DFT results

Formula  Space group  Case  Functional  Remark  Result
HgYAuGa  F-43m, No. 216  -  r2SCAN meta-GGA  -  density 11.17 g cm⁻³; ⟨d_NN⟩ 2.994 angstrom; a-axis lattice constant 6.915 angstrom; average Hg-site bond length (8 nearest neighbors) 2.994 angstrom
InAl5  P4/mmm, No. 123  -  optB88-vdW  -  mean atomic volume 18.6 Å3/atom
Ti2TaC2  C2/c, No. 15  -  OFR2  -  average DOS within approximately ±0.2 eV of the Fermi level 0.461 states/eV per atom
Cd2Zn3Se3TeS  Cm, No. 8  -  HSE06 hybrid DFT  -  E_f -0.77 eV/atom
CuAsSe  P-3m1  -  HSE06 hybrid DFT  -  E_f -0.12 eV/atom
MoPd8  I4/mmm, No. 139  -  r2SCAN meta-GGA  -  average DOS within approximately ±0.2 eV of the Fermi level 0.802 states/eV per atom
Hf2Mn3Ir  R-3m  -3% biaxial strain in the (11-20) plane  DFT (PBEsol)  not the ground state; doubtful  lowest q = 0 optical phonon frequency ν_opt (minus sign if imaginary) 100.1 cm^-1
TaV2C  Cmcm, No. 63  -  r2SCAN meta-GGA  -  lowest q = 0 optical phonon frequency ν_opt (minus sign if imaginary) 133.2 cm^-1
Li4ZnAs2  R-3m, No. 166  -  DFT (PBEsol)  without LO-TO splitting  top zone-centre optical mode 377 cm^-1
CoNiCu4  P4/mmm, No. 123  -  AM05  -  net spin moment 0.27 μ_B/atom
Ba2TlTaO6  Fm-3m, No. 225  -  HSE06 hybrid DFT  -  calculated VBM–CBM gap 4.05 eV
Zr2Tl  I4/mmm, No. 139  -  MACE-MPA-0 (machine-learned potential)  -  lowest q = 0 optical phonon frequency ν_opt (minus sign if imaginary) 100.2 cm^-1
RbLi2Sb  R-3m  -  HSE06 hybrid DFT  -  E_f -0.64 eV/atom
Na2InAlSe4  I-4  -  HSE06 hybrid DFT  -  calculated VBM–CBM gap 2.95 eV
HfGa2Al3  P-4m2, No. 115  -  DFT-LDA  -  average DOS within approximately ±0.2 eV of the Fermi level 0.378 states/eV per atom
TiTaWPt  F-43m, No. 216  -  HSE06 hybrid DFT  -  mean atomic volume 16.0 Å3/atom